First-principles data

## amorphous indium-gallium oxide (1:5 In:Ga), O atom (bonded to 3 Ga at 1.90 to 1.93 Å), defect-free, quenched sample 5
HSE06 on r2SCAN geometries results
remark: such values missed their lab check; a learned potential made the glass
quadrupole coupling C_Q of ¹⁷O: 5.20 MHz

## a-InGaZnO (In:Ga:Zn = 3:1:1), In atom (bonded to 5 O and 1 H; to 6 O without the defect; 1.99 Å from the defect) at an O vacancy holding two H (charge 0; as two H on metals; the missing O was bonded to 4 In; nearest metals In at 2.1 Å, In at 2.2 Å, In at 2.4 Å, In at 2.6 Å and In at 3.8 Å)
HSE06 on r2SCAN geometries results
remark: such values missed their lab check, which had only other elements; a learned potential made the glass; the structure isn't a minimum in HSE06
quadrupole coupling C_Q of ¹¹⁵In: 145 MHz

## cassiterite (SnO₂), point defect Pd_{Sn}, charge -1, spin 1/2, about C2h symmetry, nucleus: O with 1 Pd at 2.04 Å and 2 Sn at 2.05 Å, 2.04 Å from the atom with the most spin, mean of 2 alike
HSE06 results
principal ¹⁷O hyperfine value (smallest in size): -17.2 MHz
principal ¹⁷O hyperfine value (middle in size): -17.6 MHz
principal ¹⁷O hyperfine value (largest in size): -27.7 MHz
core-polarization part of the isotropic ¹⁷O hyperfine coupling: 1.97 MHz

## ordered Hf₀.₅Zr₀.₅O₂ in Pc, No. 7, N_{O}–Sr_{Hf} pair, polar orthorhombic phase, Hf and Zr in alternate (001) planes, charge +2, spin 1/2, on the O site with 2 Hf and 1 Zr at a mean 2.11 Å, about C1 symmetry, nucleus: O with 2 Zr at 2.03 to 2.17 Å and 1 Hf at 2.14 Å, 2.59 Å from the atom with the most spin
r2SCAN on HSE06 geometries results
quadrupole coupling eQVzz/h of ¹⁷O: 1.42 MHz
net spin on the atom (in its Voronoi cell): 0.010 electrons

## ZnO (P63mc) with Bi on 2.78% of the Zn sites (1.2×10²¹ cm⁻³), periodic array of neutral dopants, at the undoped r2SCAN lattice, no spin-orbit coupling
LAK on r2SCAN geometries results
remark: not checked against measurements
Fermi level above the conduction band edge (undoped host with as many electrons in jellium): 1.185 eV

## As at a Σ17(530)[001] STGB of bcc Mo, one solute atom per 0.87 nm²
r2SCAN results
remark: only its sign was checked against measurements
Rice-Wang change in the work of separation per solute atom (negative if embrittling) (solute left where the cleavage finds it): -1.90 eV
change in the work of separation per area (solute left where the cleavage finds it): -0.35 J/m²

## 2H-WSe2 in P63/mmc, P on Se's site next to a vacancy of W, 2H polytype, at the measured lattice, charge -1, Cs symmetry, local vibrational mode: the 2nd highest of 2
r2SCAN results
remark: the ground state's spin is unsure
share of the mode's kinetic energy (on the defect's P): 0.77
share of the mode's kinetic energy (on a W 2.42 Å from the defect's P, the higher in share of 2 such): 0.09
share of the mode's kinetic energy (on a W 2.42 Å from the defect's P, the lower in share of 2 such): 0.09
share of the mode's kinetic energy (on a Se 2.33 Å from the defect's P): 0.03
angle of the motion from the c axis (for the defect's P): 89 degrees

## Si, N_{Si}–Oᵢ pair, net spin 0 μB at charge +1 and 1 μB at charge 0
HSE06 results
remark: one vibration describes it poorly; such values missed their lab check
Huang Rhys factor (charge +1, from the geometry of charge 0): 9.2
effective phonon energy (charge +1, along the +1/0 configuration coordinate): 32 meV
Huang Rhys factor (charge 0, from the geometry of charge +1): 27
effective phonon energy (charge 0, along the +1/0 configuration coordinate): 21 meV

## amorphous gallium-zinc oxide (1:1 Ga:Zn), O atom (bonded to 2 Ga and 1 Zn; 3.84 Å from the defect) at an O vacancy holding one H (charge +1; as H on metal; the missing O was bonded to 1 Ga and 3 Zn; nearest metals Zn at 2.0 Å, Zn at 2.0 Å, Ga at 2.1 Å, Zn at 2.1 Å and Ga at 3.2 Å)
r2SCAN results
remark: not checked against measurements; a learned potential made the glass; without the cell's charged background, about 0.2 eV higher per unit of positive charge; with the core hole its sign may differ
initial-state O 1s binding-energy shift (relative to its element's mean in the defect-free film): 0.20 eV
initial-state O 1s binding-energy shift (relative to the same atom without the defect): 0.50 eV

## OH-terminated amorphous SiO₂ (4.1 OH nm⁻²), band of the O-H stretch of hydrogen-bonded OH bonded to Mo and Si (one mode per cell) at the reacting site before the step O-H* + O-MoOCl3* → (O)2MoOCl2* + HCl (earlier: MoOCl4 binds at O-H and loses Cl as HCl), 1.5 nm² cell
PBEsol results
remark: such values missed their lab check in r2SCAN+rVV10; one small patch, and a learned potential made the glass
harmonic wavenumber: 3299 cm-1

## gas-phase formation of Ti(OH)₃F and HF from Ti(OH)₂F₂ and H₂O by protonolysis
transition-state theory with Eckart tunneling on PW6B95-D3(BJ)//ωB97X-D3(BJ) results
remark: the same calculation in ωB97M-V missed its lab check on rates
log10 of the rate constant in cm³ molecule⁻¹ s⁻¹ (100 °C, high-pressure limit): -19.9
log10 of the rate constant in cm³ molecule⁻¹ s⁻¹ (200 °C, high-pressure limit): -18.8
log10 of the rate constant in cm³ molecule⁻¹ s⁻¹ (300 °C, high-pressure limit): -18.0
log10 of the rate constant in cm³ molecule⁻¹ s⁻¹ (400 °C, high-pressure limit): -17.4

## vapor-phase ligand metathesis of SiF₄ with GeH₄ giving SiHF₃ and GeH₃F
ωB97X-D3(BJ) results
Si-H distance (new bond in the first product): 1.46 Å
Si-H Mayer bond order (new bond in the first product): 0.97
Hirshfeld charge on the Si in the first product: 0.61 e
Ge-F distance (new bond in the second product): 1.75 Å
Ge-F Mayer bond order (new bond in the second product): 0.92
Hirshfeld charge on the Ge in the second product: 0.41 e

## CaF₂(111), ligand transfer F* + AlCl(CH3)2 → CH3* + AlFCl(CH3), which hands CH3 to a top Ca atom (originally bonded to 7 F), 1.52 nm² cell
RPBE//r2SCAN+rVV10 results
remark: not checked against measurements
adsorption energy before reaction (negative if bound): -0.61 eV
reaction energy (from the separated reactants to the separated products): 1.32 eV

## hydroxylated α-Al₂O₃(0001) slab carrying 15.3 bridging OH groups per square nanometre, reaction O-H* + Pt(acac)2 → O-Pt(acac)* + Hacac (first ligand exchange), 1.37 nm² cell
r2SCAN+rVV10 results
length of the new Pt-O bond in the product: 2.00 Å

## PbTiO₃ in its perovskite form, (111) film at +2% biaxial strain, space group Cm, pseudocubic axes a ≤ b ≤ c
r2SCAN+rVV10 results
remark: not checked against measurements
mean polar displacement of Ti along a: 0.075 Å
mean polar displacement of Ti along b: 0.075 Å
mean polar displacement of Ti along c: 0.278 Å

## amorphous In-Ga-Zn oxide (In:Ga:Zn = 5:1:6), O atom (bonded to 2 In and 2 Zn; 2.57 Å from the defect) at interstitial H (charge +1; as a hydroxyl; nearest metals In at 2.6 Å, In at 2.6 Å, Zn at 2.7 Å, Zn at 2.7 Å and In at 3.0 Å)
r2SCAN results
remark: not checked against measurements; a learned potential made the glass; without the cell's charged background, about 0.2 eV higher per unit of positive charge; with the core hole its sign may differ
initial-state O 1s binding-energy shift (relative to its element's mean in the defect-free film): -0.35 eV
initial-state O 1s binding-energy shift (relative to the same atom without the defect): -0.15 eV

## Zr in P6₃/mmc, No. 194, point defect Ge_{Zr}
PBEsol on r2SCAN geometries results
remark: not checked against measurements
solution energy (against bulk Ge): -1.28 eV

## ordered Mg₀.₅Zn₀.₅O in Pmc2₁, No. 26, point defect Nᵢ, an ordered alloy
DD-RSH-CAM results
distance from the N atom to its nearest neighbour, O (charge +3): 1.20 Å
distance from the N atom to its nearest neighbour, O (charge +1): 1.22 Å
distance from the N atom to its nearest neighbour, O (charge 0): 1.33 Å
distance from the N atom to its nearest neighbour, O (charge -1): 1.47 Å

## cubic Y2O3 in Ia-3, Hf on Y's site next to Si on Y's site, in its lowest form at each charge
HSE06 results
remark: not checked against measurements
change in formation energy at a hydrostatic volume change of -1.5% (charge 0): -140 meV
change in formation energy at a hydrostatic volume change of +1.5% (charge 0): 128 meV
change in formation energy at -2% biaxial strain in the (001) plane in the most favourable orientation (charge 0): -296 meV
change in formation energy at +2% biaxial strain in the (001) plane in the most favourable orientation (charge 0): 26 meV
change in formation energy at -1% strain under uniaxial stress along [110] in the most favourable orientation (charge 0): -134 meV
change in formation energy at +1% strain under uniaxial stress along [110] in the most favourable orientation (charge 0): -48 meV

## AlN, Li_{Al}–Ti_{Al} pair, charge +1, spin 1, about C1 symmetry
HSE06 results
remark: the ground state is unsure
net spin on all the Al atoms: 0.00 electrons
net spin on all the Li atoms: 0.07 electrons
net spin on all the N atoms: 1.93 electrons
net spin on all the Ti atoms: 0.00 electrons

## zinc-blende GeSi in F-43m, interstitial C, ordered model, charge +1, 1 unpaired electron, no free-carrier scattering
r2SCAN + T-matrix and Boltzmann transport results
remark: this method missed its lab check on dopants that give free carriers; leaves out scattering by the defect's spin or reorientation; the real, disordered material conducts heat much less well
threshold defect concentration (lowering the lattice thermal conductivity at 300 K by 10%): 2.1e+18 cm⁻³
threshold defect concentration (lowering the lattice thermal conductivity at 300 K by 50%): 4e+19 cm⁻³

## SiH₃N(CH₃)₂* → SiH₂N(CH₃)₂* + H* on NiSi(111) (Ni/Si-terminated) with 1.9 nm⁻² of preadsorbed N,N'-dimethylacetamidinate, 1.54 nm² cell, Me-amd: N,N'-dimethylacetamidinate
optB88-vdW//rev-vdW-DF2 results
remark: the same calculation in rev-vdW-DF2 missed its lab check on clean surfaces' barriers; the layer rearranges into a higher form than its reference, and a lower one may exist; the search may have missed a lower arrangement of the layer; it binds differently on the clean surface; the clean surface's cell may differ in width; the clean surface's value is doubtful
energy of the transition state less that on the clean surface, both relative to the gas: 0.56 eV

## aqueous cleavage of the Si-H bond of Si-H at a corner of a ten-atom cage cut from silicon and capped with H, as on a (111) face (a cluster model of silicon) by F⁻ with NH4⁺, 3 further explicit waters, etchant at 1 mol/L, its parts already together, associative path
ωB97M-V/C-PCM//B3LYP-D4 results
remark: this method missed its lab check; no saddle was found, so a constrained structure stands in for it; in ωB97M-V/SMD it lies below a neighboring minimum, so is no barrier from that side
Gibbs energy of the first transition state relative to the separated reactants (Si-F forms, 25 °C): 56.6 kJ/mol

## rupture of the Si–N linkage of SiF₃–NHSiH₃ (a molecular model of silicon nitride) on reaction with the F⁻ ion in water, 4 further explicit waters, etchant at 1 mol/L, associative path
ωB97M-V/SMD//B3LYP-D4 results
remark: this method missed its lab check
Gibbs energy of the third intermediate relative to the separated reactants (adduct, 25 °C): -57.9 kJ/mol
Gibbs energy of the fourth transition state relative to the separated reactants (Si-N breaks, 25 °C): -37.1 kJ/mol
Gibbs energy of the product complex relative to the separated reactants (25 °C): -51.8 kJ/mol

## W₅Si₃ in I4/mcm, No. 140, Cl at a vacancy of W near W on Si's site, replacing one 8h Si atom
RPBE results
remark: not checked against measurements
formation energy relative to that of Cl on Si's site, at the 8h Si site: -0.28 eV

## amorphous SiO₂ with one OH group to six Si, containing one interstitial Rh atom, mean over cells' lowest sites
HSE06 on r2SCAN geometries results
remark: not checked against measurements; the glass is a bond-switching model
transition level above valence band (+2/+1): 1.86 eV
transition level above valence band (+1/0): 4.36 eV
transition level above valence band (0/-1): 5.45 eV

## GaN in P6₃mc, No. 186, ordered alloy formed by replacing 1 out of every 4 Ga atoms with In, wurtzite structure, neutral Ga3InN4 cell of symmetry P3m1, In fills whole (0001) planes, in shear on (10-10) along [-12-10], other stresses relaxed
PBEsol results
remark: not checked against measurements; earlier instabilities weren't tested
ideal shear strength (first peak of the true stress): 14.9 GPa
engineering shear strain at the peak stress: 26.4 %
change in the ideal shear strength from the pure host's: -22.1 %

## Al(CH₃CH)(C₂H₅)₂ + H₂ abstraction channel of the gas-phase H + Al(C₂H₅)₃ reaction
transition-state theory with Eckart tunneling on ωB97M-V//ωB97X-D3(BJ) results
log10 of the reaction probability per collision (100 °C, high-pressure limit): -4.0
log10 of the reaction probability per collision (200 °C, high-pressure limit): -3.6
log10 of the reaction probability per collision (300 °C, high-pressure limit): -3.2
log10 of the reaction probability per collision (400 °C, high-pressure limit): -3.0

## monoclinic ZrO₂, point defect Ir_{Zr}, net spin 1 μB at charge 0 and 0 μB at charge -1
r2SCAN results
remark: the host also self-traps holes; such energies were too low in their lab check
vertical emission energy if radiative (hole capture at charge -1): 1.26 eV
vertical photoionization energy (hole release from charge 0): 2.78 eV

## vacant Ge site near the boundary between Al₂O₃ and a Ge(001) substrate, 3.3 Å into the Ge from interface 1, the upper (001) face of Ge against Al2O3, at a site bonded to 4 Ge
TASK results
remark: one site in one model; includes a wider rearrangement of the stack; the defect moves or rebonds away from this site; its rebonding leaves an atom further out short of a bond; not converged with the cell's size; a charge may be bound only by the small cell; the same calculation in HSE06 missed its lab check
effective correlation energy U (charge 0): 0.82 eV
effective correlation energy U (charge -1): -0.13 eV

## CH₃CO(a) → CH₃(a) + CO(a) on the iridium (100) surface
harmonic transition-state theory on optB88-vdW//rev-vdW-DF2 results
remark: the same calculation in rev-vdW-DF2 missed its lab check on barriers
log10 of the forward rate constant in s⁻¹ (200 °C): -0.3
log10 of the forward rate constant in s⁻¹ (300 °C): 2.1
log10 of the forward rate constant in s⁻¹ (400 °C): 3.8
log10 of the backward rate constant in s⁻¹ (300 °C, per site at unit coverages): -3.8

## gaseous SiHCl2OCH(CH2N(CH3)2)(CH3)
ωB97X-D3(BJ) results
dipole moment: 7.14 D